ordered WS₁.₅Se₀.₅ (Cm, No. 8) by DFT-PBEsol → hole eff. mass (directional harmonic avg.) 0.650 m_e
Na2O6IBr (P21) by DFT-PBE → hole eff. mass (directional harmonic avg.) 2.495 m_e